Simulation summary

crystal; space group; case; method; surface energy [J m⁻²]
Br4Cl2IrK2; C2/m, no. 12; (001) face, 5.8 Å thick; DFT (r2SCAN); 0.1
Cd2MgO4Zn; C2/m, no. 12; (010) face, 7.9 Å thick; DFT (r2SCAN); 1.6